DFT results

LaLuSi2O7 (space group C2)
functional: DFT (PBE)
electron effective mass: 0.56 m₀